DFT results

DFT (r2SCAN) run on non-crystalline Ga-Zn oxide of metal composition Ga:Zn = 1:2, Ga atom (bonded to 4 O; 3.77 Å from the defect) at interstitial H (charge +1; as a hydroxyl; nearest metals Zn at 2.4 Å, Zn at 2.5 Å, Zn at 2.6 Å, Zn at 3.2 Å and Zn at 3.2 Å) (remark: not checked against measurements; a learned potential made the glass; without the cell's charged background, about 0.2 eV higher per unit of positive charge; with the core hole its sign may differ) finished: Ga 1s BE shift (initial state only) vs. mean Ga BE of the defect-free film = -0.52 eV, initial-state contribution to the Ga 1s binding energy shift, referenced to the same atom with no defect present = -0.20 eV
optB86b-vdW run on bilayer of H-MoSTe (S-Mo-Te from the bottom) in AbA BcB stacking, stacking listed bottom to top, anions in uppercase (remark: not checked against measurements; rough, as the gap is nearly or fully closed; sensitive to the choice of valence shells) finished: spacing of the atomic planes bounding the van der Waals gap = 3.158 angstrom
TASK run on O monovacancy near the interface of SnO(001) capped with amorphous Al2O3, z = 1.5 Å into a-Al2O3 (z = 0 at interface 2), bonding neighbors: 3 Al (remark: one site in one model; one charge is only metastable; the same calculation in HSE06 missed its lab check) finished: energy of the +1/0 transition level relative to the valence-band edge of SnO = -0.59 eV
DD-PBE0 on HSE06 geometries run on α-aluminium oxide (space group R-3c), O(i)–La(Al) center, charge +1, spin 1/2, about C1 symmetry, nucleus: Al with 6 O at 1.77 to 1.96 Å, 1.78 Å from the atom with the most spin finished: ²⁷Al CQ = -9.49 MHz, spin-up minus spin-down electron count in the atom's Voronoi cell = -0.004 electrons
r²SCAN-D4//ωB97X-D3(BJ) run on gas-phase ligand exchange Ti(N(CH3)2)2Cl2 + SiH2Cl2 → Ti(N(CH3)2)Cl3 + SiH2ClN(CH3)2 (remark: not checked against measurements) finished: 298 K reaction enthalpy = -28.4 kJ/mol
RPBE//rev-vdW-DF2 run on reaction Rh(CH2CHCHCH2)(Cp)* → Rh(Cp)* + CH2CHCHCH2* on Rh(111) precovered with 7.6 CO per nm², periodic surface cell of 1.57 square nanometres (remark: an adsorbate's ring lies on the surface, and has nearly left its metal; a lower path may have been missed; DFT didn't follow the whole path; the reactant is unbound in this method, so this means little) finished: activation barrier relative to the adsorbed reactant = 1.08 eV
RPBE on rescaled r²SCAN geometries run on Al (aluminium) (space group Fm-3m), Mo-O pair (Mo on Al's site and interstitial O), 108-atom host supercell (remark: not checked against measurements; may not be converged with the k-mesh) finished: binding energy Eb in the most energetically favorable arrangement identified (positive values indicate attraction) = 0.042 eV
LAK on r²SCAN geometries run on non-crystalline In-Ga oxide of metal composition In:Ga = 3:1, Ga atom (bonded to 5 O; 3.46 Å from the defect) at an O vacancy with one H 3.2 Å away (charge -1; as H on metal; the missing O was bonded to 4 In; the metals nearest to the vacant site are In at 1.8 Å, In at 1.8 Å, In at 2.4 Å, In at 3.8 Å and In at 3.8 Å) (remark: such values missed their lab check; a learned potential made the glass; metals trap two of the electrons, and in HSE06 such forms are almost never as stable as charge +1) finished: C_Q(⁷¹Ga) = 20.4 MHz
LAK on r²SCAN geometries run on amorphous mixed oxide of indium, gallium and zinc in the atomic proportions 1:2:1, O atom (bonded to 1 In, 1 Ga and 2 Zn; 3.95 Å from the defect) at an O vacancy (charge +2; the missing O was bonded to 2 Ga and 2 Zn; nearest metals Ga at 2.1 Å, Zn at 2.2 Å, Zn at 2.5 Å, Ga at 2.6 Å and Ga at 3.4 Å) (remark: such values missed their lab check; a learned potential made the glass) finished: C_Q (e²qQ/h) of ¹⁷O = 1.56 MHz
r²SCAN+rVV10//rev-vdW-DF2 run on the reaction Co(tmeda)Cl2* + Si(CH3)3* → Co(tmeda)Cl* + SiCl(CH3)3* on Co(0001), tmeda: tetramethylethylenediamine (remark: the same calculation in rev-vdW-DF2 missed its lab check; a bond is so stretched that an adsorbate may be little more than its pieces; the barrier may be far too high, as the path may not begin at the reactant's lowest pose; the path may not begin at the reactant's pose; only an estimate, as no saddle converged) finished: ΔE‡ from the separately adsorbed reactants = 2.35 eV
DFT (r2SCAN) run on amorphous In-Ga-Zn oxide (In:Ga:Zn = 4:2:3), Ga atom (bonded to 4 O; 3.92 Å from the defect) at an O vacancy with one H 2.8 Å away (charge -1; as H on metal; the missing O was bonded to 3 In; the metals nearest to the vacant site are In at 1.9 Å, In at 2.0 Å, In at 2.5 Å, In at 3.1 Å and In at 3.2 Å) (remark: not checked against measurements; a learned potential made the glass; metals trap two of the electrons, and in HSE06 such forms are almost never as stable as charge +1; without the cell's charged background, about 0.2 eV higher per unit of positive charge; with the core hole its sign may differ) finished: Ga 1s BE shift (initial state only) vs. mean Ga BE of the defect-free film = 0.00 eV, initial-state contribution to the Ga 1s binding energy shift, referenced to the same atom with no defect present = -0.02 eV
RPBE//r²SCAN+rVV10 run on bare beta-Mo2N(001), etch step CH3F(g) → CH3 (on 1 Mo) + F (on 1 Mo) (CH3F breaking its C-F bond), in-plane supercell area: 1.44 nm2 (remark: not checked against measurements; its electronic state is in doubt; r2SCAN+rVV10's magnetism here may be an artefact; the surface is metastable, as it has a lower form) finished: ΔE_ads before reaction (negative if bound) = 0.07 eV, product energy with respect to the separated reactants = -1.57 eV
transition-state theory on HSE06-D3(BJ)//r²SCAN+rVV10 run on Si(001)-(2×1) with all other surface sites capped by H, reaction B(CH3)3(g) → B(CH3)2* + CH3* (dissociative adsorption) at neighbouring atoms of two dimers in one row (bare Si and bare Si), 2.36 nm² simulation cell (remark: r2SCAN+rVV10 missed its lab check on barriers) finished: log₁₀ of the first-order rate constant for reaction from the adsorbed state, in s⁻¹, at 400 °C = 11.4, log₁₀ of the first-order rate constant for reaction from the adsorbed state, in s⁻¹, at 600 °C = 11.7, log₁₀ of the first-order rate constant for reaction from the adsorbed state, in s⁻¹, at 800 °C = 11.9, log₁₀ of the first-order rate constant for reaction from the adsorbed state, in s⁻¹, at 1000 °C = 12.1
HSE06 ΔSCF on r²SCAN+rVV10 geometries run on clean GaAs(110), C atom (bonded to 2 H, C and Ga; C-C 1.53 Å, C-Ga 1.99 Å; one of 2 alike) of intact adsorbed GaEt3, adsorbed at an areal density of 0.74/nm² (remark: its lab check passed, but had no case like this; at best metastable, as a reacted form is lower) finished: binding energy Eb of the carbon 1s level with respect to the vacuum level of the surface without adsorbates (calibrated to one measured line) = 288.23 eV
harmonic transition-state theory on rev-vdW-DF2 run on the reaction Ti(N(CH3)2)2Cl2* → Ti(CH3NCH2)(N(CH3)2)Cl2* + H* on Al-terminated Al3Ti(110) precovered with 2.9 CH3CH(CH2)CH3 per nm², 1.4 nm² cell (remark: this method missed its lab check on clean surfaces' barriers; the layer rearranges into a higher form than its reference, and a lower one may exist; the search may have missed a lower arrangement of the layer; may be too fast, as any rise to the separated fragments isn't counted) finished: decadic logarithm of the forward rate coefficient in s⁻¹ at 200 °C = -1.4, decadic logarithm of the forward rate coefficient in s⁻¹ at 300 °C = 1.2, decadic logarithm of the forward rate coefficient in s⁻¹ at 400 °C = 3.0, log10 of the unblocked reaction probability per gas-surface encounter at 300 °C (no blocking by the layer) = -13.0
PBEsol + Landauer transport run on Ti_Al substitutional defect at the Σ11 (113)/[1-10] symmetric tilt GB in L1₂ Al3Sc, 0.9 solutes per nm² of boundary (remark: the same calculation in r2SCAN missed its lab check on pure metals' clean boundaries; the functionals differ widely on the added resistance; what a magnetic solute adds depends strongly on the functional; the functionals differ on the solute's moment; may not be converged) finished: additional specific resistance due to the solute = -0.020 fΩ m², specific resistance = 1.69 fΩ m², R̄ = 49.3 %, Landauer conductance per unit area = 0.2911 ×10¹⁵ S/m²